Calculated properties

crystal & symmetry & theory & remark & result \\
\hline
cubic CoGa (110) on a half-Heusler niobium iron antimonide (110) substrate, coincidence cell 2 & - & r2SCAN+rVV10 with HSE06 band edges & this method failed a lab check: a barrier's change between two metals on one substrate & electron barrier 0.457 eV; hole barrier 0.799 eV \\
cubic indium antimonide (100)/cubic strontium selenide (100) junction, coincidence cell 2 & - & r2SCAN+rVV10 with HSE06 band edges & - & valence offset (film less substrate) 1.87 eV; conduction offset (film less substrate) -0.984 eV \\
NiAgBi2 & P-3m1 & r2SCAN meta-GGA & - & volume 22.6 Å³ per atom \\
monolayer Bi2Te3 on TiTe2 & - & r2SCAN+rVV10 & - & unrelaxed work of separation 0.250 J/m²; spacing 3.61 Å; work function of the contact 5.03 eV; change of vacuum level on adding the sheet -0.0975 eV \\
δ-NbN (100) on tetragonal cadmium germanium arsenide (101) & - & r2SCAN+rVV10 & - & shortest distance across 2.58 Å; interface dipole -1.41 eV \\
tetragonal iron platinum (101) on a trigonal CaMg$_{2}$Bi$_{2}$ (0001) substrate & - & r2SCAN+rVV10 with HSE06 band edges & this method failed a lab check: a barrier's change between two metals on one substrate & electron barrier 0.405 eV \\
a-P$_{0.5}$Si$_{0.5}$O$_{1.64}$N$_{0.41}$/gallium nitride interface & - & r2SCAN meta-GGA & a learned potential made the glass & insulator density 2.20 g/cm³; insulator's optical permittivity 2.32 \\
hexagonal titanium (0001) on tetragonal BaZrN$_{2}$ (001), coincidence cell 2 & - & r2SCAN+rVV10 & - & shortest distance across 1.97 Å; interface dipole 4.08 eV \\
orthorhombic BaB$_{2}$Se$_{6}$ (001) on chalcopyrite magnesium germanium phosphide (110) & - & r2SCAN+rVV10 & - & work of separation 0.254 J/m²; shortest distance across 2.81 Å; interface dipole 0.384 eV \\
tetragonal tantalum dioxide (100) on an aragonite-type lanthanum borate (011) substrate, coincidence cell 2 & - & r2SCAN+rVV10 with HSE06 band edges & this method failed a lab check: a barrier's change between two metals on one substrate & electron barrier 4.63 eV; hole barrier 2.10 eV \\
fcc silver (110) on hexagonal aluminum nitride (11$\bar{2}$0), coincidence cell 2 & - & r2SCAN+rVV10 & - & shortest distance across 2.25 Å; interface dipole 0.253 eV \\
trigonal zirconium disulfide (0001) on tetragonal silver aluminum sulfide (110) & - & r2SCAN+rVV10 & - & work of separation 0.224 J/m²; shortest distance across 2.40 Å; interface dipole -0.289 eV \\
tetragonal lanthanum oxybromide (001) on hexagonal molybdenum diselenide (0001) & - & r2SCAN+rVV10 & - & work of separation 0.243 J/m²; shortest distance across 3.72 Å; interface dipole 0.00242 eV \\
Hf-terminated strontium hafnate (101)/silver (001) interface & - & r2SCAN+rVV10 & this method failed a lab check: a work of adhesion's change between two substrates & work of separation 1.17 J/m²; work of adhesion (at most twice the metal's surface energy) 1.17 J/m²; contact angle 95.7 degrees \\
R3m InSe(0001) on Pnma BaCO3(100) & - & r2SCAN+rVV10 & - & work of separation 0.238 J/m²; shortest distance across 2.99 Å; interface dipole -0.108 eV \\
La$_{3}$Ni gate electrode on a-ZrO$_{2}$ & - & r2SCAN meta-GGA & a learned potential made the glass & work function of the parted electrode 2.74 eV \\
antimonene on GaGeTe & - & HSE06 with r2SCAN's spin-orbit shift & - & calculated lower sheet's gap 1.58 eV; calculated upper sheet's gap 1.47 eV \\
orthorhombic potassium trisulfide (110) on chalcopyrite magnesium germanium arsenide (100) & - & r2SCAN+rVV10 & - & work of separation 0.529 J/m²; shortest distance across 2.34 Å; interface dipole -1.09 eV \\
tetragonal titanium trialuminide (101) on a rhombohedral Ge$_{4}$As$_{2}$Te$_{7}$ (0001) substrate & - & r2SCAN+rVV10 with HSE06 band edges & this method failed a lab check: a barrier's change between two metals on one substrate & hole barrier 0.0722 eV \\
platinum disulfide/tungsten disulfide heterobilayer & - & r2SCAN+rVV10 with HSE06 band edges & this method failed a lab check: barrier for holes & hole barrier from the lower sheet into the upper 1.03 eV \\
rhombohedral Bi$_{3}$Se$_{4}$ (0001) on silicon carbide (110) (F$\bar{4}$3m) & - & r2SCAN+rVV10 & - & shortest distance across 2.31 Å; interface dipole 0.0692 eV \\
a-Ta$_{2}$Zr$_{2}$O$_{9}$/gallium nitride interface & - & dielectric-dependent PBE0 & a learned potential made the glass & calculated insulator gap 5.55 eV \\
Mo$_{9}$Ni$_{7}$P$_{6}$ & P$\bar{1}$ & r2SCAN meta-GGA & - & volume 12.6 Å³ per atom \\
P21/c MoO2(10-1) on Fm-3m Cu(110), fit 2 & - & r2SCAN+rVV10 & - & work of separation 1.37 J/m²; shortest distance across 1.87 Å; contact potential 1.57 eV \\